First-principles data

- IrAgTe4 (P2/m), at 1 GPa: DFT-PBEsol electronic density of states near the Fermi level (within about 0.2 eV) 0.381 states/eV per atom
- monoclinic MgAg₂GeSSe₃ (Cm, No. 8), with the lattice vectors of MgAg₂SiSSe₃: hybrid DFT (HSE06) calculated E_g 1.4 eV
- tetragonal AgHg₂AlTe₄ (I4̄2m, No. 121), P = 1.5 GPa: DFT-PBEsol (remark: without LO-TO splitting) highest Γ-point phonon frequency 306 cm-1
- cubic Pt₂GeSi (Fm3̄m, No. 225): MACE-MPA-0 (machine-learned potential) C11 146.0 GPa, C12 167.0 GPa, C44 -46.06 GPa